DFT results

| Formula | Case | Method | Remark | ¹⁷O NMR quadrupolar coupling parameter C_Q [MHz] |
|---|---|---|---|---|
| a-InGaZnO$_4$ (cooling rate 270 K/ps) | O atom (bonded to 1 In, 1 Ga and 1 Zn; 3.19 Å from the defect) at interstitial H (charge -1; as H on metal; nearest metals In at 1.8 Å, Zn at 2.0 Å, Zn at 2.5 Å, Ga at 3.2 Å and Zn at 3.2 Å) | HSE06 on r2SCAN geometries | such values missed their lab check; a learned potential made the glass; usually not the lowest form at this charge; includes a lasting rearrangement of the glass | -4.77 |